First-principles data

Ca3BN3 (P4/mmm) | PBEsol | lowest ω_opt(Γ) (< 0 if imaginary): 106.5 cm^-1
HgCd4Se2Te3 (R3m) | PBEsol | lowest ω_opt(Γ) (< 0 if imaginary): 18.40 cm^-1